Simulation summary

| Compound | Case | Method | min. Ru-Ni interatomic distance, d$_{min}$ [Å] | min. Ru-Al interatomic distance, d$_{min}$ [Å] | Nearest-neighbor Ru-Ru distance (shortest) [Å] | net Bader charge of the Ru solute atom [e] | Expansion normal to the boundary relative to the clean boundary [Å] |
|---|---|---|---|---|---|---|---|
| ruthenium replacing aluminum at a Σ5 (210)[001] symmetrical tilt boundary in CsCl-structured NiAl | solute coverage 5.45 atoms/nm² | DFT (r2SCAN) | 2.56 | 2.62 | 2.86 | -1.04 | -0.13 |